Computed values

## InB₂N₃, sheet, uniaxial ΔL/L0 = +3% along the in-plane direction orthogonal to a shortest lattice vector
LAK results
IP: 5.31 eV

## Nb3Mo3Co7 (R3m)
MACE-MPA-0 (machine-learned potential) results
formation enthalpy: -0.13 eV per atom

## TaMo2Cu2Al6 (Cm), +1.6% biaxial strain in the (001) plane, other dimensions held
PBE results
calculated band gap: 0.00 eV

## ZrSi₃C₂Ge₂ (P3m1)
GFN1-xTB (tight binding) results
atomic volume: 17.5 Å3/atom